Simulation summary

| compound | system | theory | remark | result |
|---|---|---|---|---|
| adsorbate-free Ag(111) surface | ordered monolayer of the phosphonic acid C11H25O4P (R-PO(OH)2 → RPO3H* + ½ H2, R = 11-hydroxyundecyl), coverage 3.47 molecules nm⁻², 1 per surface cell | optB88-vdW on rev-vdW-DF2 geometries | this kind of calculation missed its lab check; such changes were mostly too negative; noisy by about 0.05 eV | work function shift ΔΦ on coating -0.06 eV |
| clean AlN(10-10) | ordered monolayer of the thiol C11H25NS (R-SH → RS* + H*, R = 11-aminoundecyl, H* on a surface anion), coverage 4.32 molecules nm⁻², 2 per surface cell | r²SCAN+rVV10 on rev-vdW-DF2 geometries | this kind of calculation missed its lab check; such changes were mostly too negative | vacuum level shift ΔE_vac on coating, excluding band bending -0.55 eV |
| adsorbate-free Au(111) surface | ordered monolayer of the carboxylic acid C12H24O2 (R-COOH → RCOO* + ½ H2, R = undecyl), coverage 3.92 molecules nm⁻², 2 per surface cell | optB88-vdW on rev-vdW-DF2 geometries | this kind of calculation missed its lab check; such changes were mostly too negative; noisy by about 0.05 eV; without the herringbone reconstruction | work function shift ΔΦ on coating -0.60 eV |
| bare wurtzite ZnO(10-10) | ordered monolayer of the amine C6H7N (R-NH2 → RNH2*, R = phenyl), 2.98 molecules per nm², 1 per cell | BEEF-vdW on rev-vdW-DF2 geometries | this kind of calculation missed its lab check; such changes were mostly too negative | vacuum level shift ΔE_vac on coating, excluding band bending -1.47 eV |
| adsorbate-free Ir(111) surface | ordered monolayer of the alcohol C12H26O (R-OH → RO* + ½ H2, R = dodecyl), coverage 4.49 molecules nm⁻², 2 per surface cell | rev-vdW-DF2 | this kind of calculation missed its lab check; such changes were mostly too negative | work function shift ΔΦ on coating -1.51 eV |
| bare Cu(110) | ordered monolayer of the carboxylic acid C11H5F17O2 (R-COOH → RCOO* + ½ H2, R = 1H,1H,2H,2H-perfluorodecyl), 3.19 molecules per nm², 2 per cell | rev-vdW-DF2 | this kind of calculation missed its lab check; such changes were mostly too negative; a thicker slab binds a little more weakly | work function shift ΔΦ on coating 1.23 eV |
| bare Ni(111) | ordered monolayer of the amine C18H39N (R-NH2 → RNH2*, R = octadecyl), 3.85 molecules per nm², 1 per cell | optB88-vdW on rev-vdW-DF2 geometries | this kind of calculation missed its lab check; such changes were mostly too negative; noisy by about 0.05 eV | work function shift ΔΦ on coating -2.76 eV |
| bare RuAl(110) | ordered monolayer of the alkyne C8H6 (R-C≡CH → RCC* + ½ H2, R = phenyl), 3.99 molecules per nm², 2 per cell | r²SCAN+rVV10 on rev-vdW-DF2 geometries | this kind of calculation missed its lab check; r2SCAN+rVV10's magnetism here may be an artefact; such changes were mostly too negative | work function shift ΔΦ on coating -1.24 eV |
| bare rutile TiO2(110) | ordered monolayer of the thiol C11H24OS (R-SH → RS* + H*, R = 11-hydroxyundecyl, H* on a surface anion), 5.23 molecules per nm², 2 per cell | r²SCAN+rVV10 on rev-vdW-DF2 geometries | this kind of calculation missed its lab check; sensitive to the slab's thickness; such changes were mostly too negative; not every molecule is bonded to the surface; protons moved, so the layer isn't quite the equation's product | vacuum level shift ΔE_vac on coating, excluding band bending 0.93 eV |
| adsorbate-free Ta(110) surface | ordered monolayer of the phosphonic acid C12H24F3O3P (R-PO(OH)2 → RPO3H* + ½ H2, R = 12,12,12-trifluorododecyl), coverage 3.26 molecules nm⁻², 1 per surface cell | optB88-vdW on rev-vdW-DF2 geometries | this kind of calculation missed its lab check; such changes were mostly too negative; noisy by about 0.05 eV | work function shift ΔΦ on coating -1.83 eV |
| clean ZrN(100) | ordered monolayer of the amine C18H39N (R-NH2 → RNH2*, R = octadecyl), coverage 3.18 molecules nm⁻², 1 per surface cell | r²SCAN+rVV10 on rev-vdW-DF2 geometries | this kind of calculation missed its lab check; such changes were mostly too negative | work function shift ΔΦ on coating -1.01 eV |
| adsorbate-free Pt(111) surface | ordered monolayer of the phosphonic acid C12H24F3O3P (R-PO(OH)2 → RPO3H* + ½ H2, R = 12,12,12-trifluorododecyl), coverage 4.28 molecules nm⁻², 2 per surface cell | r²SCAN+rVV10 on rev-vdW-DF2 geometries | this kind of calculation missed its lab check; such changes were mostly too negative | work function shift ΔΦ on coating -0.15 eV |
| H–Si(110) (one H on each surface Si) | ordered monolayer of the alkyne C14H26 (Si-H* + R-C≡CH → Si-CH=CHR*, R = dodecyl), coverage 3.19 molecules nm⁻², 2 per surface cell | rev-vdW-DF2 | this kind of calculation missed its lab check; such changes were mostly too negative | vacuum level shift ΔE_vac on coating, excluding band bending -0.76 eV |
| bare Re(0001) | ordered monolayer of the phosphonic acid C6H7O3P (R-PO(OH)2 → RPO3H* + ½ H2, R = phenyl), 5.08 molecules per nm², 2 per cell | r²SCAN+rVV10 on rev-vdW-DF2 geometries | this kind of calculation missed its lab check; such changes were mostly too negative | work function shift ΔΦ on coating -2.82 eV |
| OH-terminated α-Al2O3(0001) with a bridging OH density of 15.3 nm⁻² | ordered monolayer of the aminosilane C15H35NOSi (O-H* + R-SiMe2(NMe2) → O-SiMe2R* + HNMe2, R = 11-hydroxyundecyl), coverage 2.04 molecules nm⁻², 2 per surface cell | r²SCAN+rVV10 on rev-vdW-DF2 geometries | this kind of calculation missed its lab check; such changes were mostly too negative | vacuum level shift ΔE_vac on coating, excluding band bending 0.21 eV |
| bare tetragonal SrTiO3(001), TiO2-ended | ordered monolayer of the thiol C4H10S (R-SH → RS* + H*, R = butyl, H* on a surface anion), coverage 4.95 molecules nm⁻², 3 per surface cell | BEEF-vdW on rev-vdW-DF2 geometries | this kind of calculation missed its lab check; such changes were mostly too negative; protons moved, so the layer isn't quite the equation's product | vacuum level shift ΔE_vac on coating, excluding band bending -0.21 eV |